r2SCAN+rVV10 gives the reaction O-Ta(NMe2)4* → O-TaH(NMe2)3* + MeN=CH2 (β-hydride elimination; following O-H* + Ta(NMe2)5 → O-Ta(NMe2)4* + HNMe2; the grafted Ta is bonded to one O of the surface) on (101) face of α-cristobalite (SiO2) bearing 4.9 single silanols (≡Si–OH) per square nanometre (1.63 nm² supercell) an outward dipole of the supercell after the reaction and removal of any gaseous by-product, minus that of the pre-reaction surface of 0.03 e Å.